Calculated properties

Task: estimate the r2SCAN result for BaBe12B (barium beryllium boride) (Fm-3c).
Answer: density ρ 2.94 g cm⁻³, E_hull (compound itself excluded from the hull) 93 meV per atom, E_coh 3.79 eV atom⁻¹ and density of states at the Fermi level 0.24 per eV per atom

Task: estimate the r2SCAN result for Tl2Ta3HS6 (P63/mcm).
Answer: density ρ 7.78 g cm⁻³, E_hull (compound itself excluded from the hull) 6 meV per atom, E_coh 5.02 eV atom⁻¹ and density of states at the Fermi level 0.21 per eV per atom

In the lab, Sb2Te3 (R-3m) shows a cohesive energy of 2.53 eV per atom (heats of formation). In the lab, Sb2Te3 (tetradymite, R-3m) shows a density of 6.44 g/cm³.
Task: estimate the r2SCAN+rVV10 result for Sb2Te3 (Pmma).
Answer: density ρ 6.21 g cm⁻³, E_hull (compound itself excluded from the hull) 30 meV per atom, E_coh 2.72 eV atom⁻¹ and density of states at the Fermi level 0.18 per eV per atom

Q: What does r2SCAN+rVV10 give for Ga8P8H3Cl3 (C2/m)?
A: The density ρ is 3.46 g cm⁻³, the E_hull (compound itself excluded from the hull) is 26 meV per atom and the E_coh is 3.47 eV atom⁻¹.

Q: What does r2SCAN+D4 give for BS (P-62c)?
A: The density ρ is 2.51 g cm⁻³ and the E_hull (compound itself excluded from the hull) is 14 meV per atom.

Q: What does r2SCAN give for TlSbO4 (P2/c)?
A: The density ρ is 8.33 g cm⁻³, the E_hull (compound itself excluded from the hull) is 8 meV per atom and the E_coh is 3.90 eV atom⁻¹.

Task: estimate the r2SCAN+rVV10 result for Ba3O2 (barium oxide) (I41md).
Answer: density ρ 4.05 g cm⁻³, E_hull (compound itself excluded from the hull) 85 meV per atom, E_coh 4.65 eV atom⁻¹ and density of states at the Fermi level 0.18 per eV per atom

Task: estimate the r2SCAN+rVV10 result for Sr5V3O13 (P-6).
Answer: density ρ 4.13 g cm⁻³, E_hull (compound itself excluded from the hull) 16 meV per atom and E_coh 6.02 eV atom⁻¹

Task: estimate the r2SCAN+rVV10 result for Ba12MoSn4P10Cl (P1).
Answer: density ρ 4.73 g cm⁻³, E_hull (compound itself excluded from the hull) 221 meV per atom and E_coh 3.96 eV atom⁻¹

Task: estimate the r2SCAN+rVV10 result for Mg3Cd3Zn2S8 (R3m).
Answer: density ρ 3.66 g cm⁻³, E_hull (compound itself excluded from the hull) 37 meV per atom and E_coh 3.48 eV atom⁻¹

Q: What does r2SCAN+rVV10 give for AuRh2Te4 (gold rhodium telluride) (P-1)?
A: The density ρ is 9.21 g cm⁻³, the E_hull (compound itself excluded from the hull) is 57 meV per atom, the E_coh is 3.99 eV atom⁻¹ and the density of states at the Fermi level is 0.29 per eV per atom.

Task: estimate the r2SCAN result for CaNi48Rh15 (P-6m2).
Answer: density ρ 9.82 g cm⁻³, E_hull (compound itself excluded from the hull) 58 meV per atom, E_coh 4.76 eV atom⁻¹ and density of states at the Fermi level 1.32 per eV per atom

Q: What does r2SCAN+rVV10 give for Li2Mg2Hg3Al2S9 (P1)?
A: The density ρ is 4.21 g cm⁻³ and the E_coh is 3.53 eV atom⁻¹.

Task: estimate the r2SCAN result for Mg2Pd6B (magnesium palladium boride) (P-3m1).
Answer: density ρ 8.83 g cm⁻³, E_hull (compound itself excluded from the hull) 61 meV per atom, E_coh 4.33 eV atom⁻¹ and density of states at the Fermi level 0.22 per eV per atom

Q: What does r2SCAN give for Ag14Sb12O37 (Imm2)?
A: The density ρ is 7.14 g cm⁻³, the E_hull (compound itself excluded from the hull) is 36 meV per atom, the E_coh is 3.86 eV atom⁻¹ and the density of states at the Fermi level is 0.07 per eV per atom.

Task: estimate the r2SCAN result for Ga2Nb3O8 (gallium niobium oxide) (Cm).
Answer: density ρ 4.69 g cm⁻³, E_hull (compound itself excluded from the hull) 125 meV per atom and E_coh 6.02 eV atom⁻¹